Computed values

Task: estimate the r2SCAN+rVV10 result for CoSCl (C2/m).
Answer: hole mass (at 17° from a) 2.1 m_e, hole mass (along b) 3.6 m_e and hole mass (at 17° from the normal to the ab plane) 4.7 m_e

Task: estimate the r2SCAN+U+rVV10 shifted to the HSE06 gap result for K2Tl2CrCl6 (C2/m).
Answer: refractive index at 589 nm (at 14° from a) 1.76, refractive index at 589 nm (along b) 1.80 and refractive index at 589 nm (at 33° from c) 1.80

Q: What does HSE06 hybrid DFT give for BaLaMnNbO6 (P1)?
A: The computed least direct gap is 3.53 eV.

Q: What does r2SCAN meta-GGA give for TiCrPd6 (P4/mmm)?
A: The plasma frequency is 2.93 eV, the rms Fermi velocity is 2.30 ×10⁵ m/s, the resistivity times mean free path is 15.3 ×10⁻¹⁶ Ω m², the lowest plasma frequency is 2.63 eV, the highest plasma frequency is 3.06 eV and the resistivity times mean free path along best axis is 13.9 ×10⁻¹⁶ Ω m².

Q: What does r2SCAN meta-GGA give for YPt6Cu (P4/mmm)?
A: The nearest neighbours (Pt–Cu) is 2.72 Å, the nearest neighbours (Pt–Pt) is 2.72 Å and the nearest neighbours (Y–Pt) is 2.82 Å.

Q: What does r2SCAN meta-GGA give for CoFe2Se4 (C2/m)?
A: The elastic constant (C46) is 18.8 GPa.

Task: estimate the r2SCAN meta-GGA result for ScCu3Zn9 (C2/m).
Answer: mean Bader charge (Sc) 1.56 e, mean Bader charge (Cu) -0.32 e and mean Bader charge (Zn) -0.07 e

Task: estimate the r2SCAN meta-GGA result for Ca5Cu (Pmma).
Answer: plasma frequency 2.62 eV, rms Fermi velocity 3.46 ×10⁵ m/s, resistivity times mean free path 26.5 ×10⁻¹⁶ Ω m², lowest plasma frequency 2.39 eV, highest plasma frequency 3.04 eV and resistivity times mean free path along best axis 19.5 ×10⁻¹⁶ Ω m²